crystal	space group	functional	magnetization M [Bohr magnetons per atom]
Y5MgIn3	P63/mcm	r²SCAN	0.12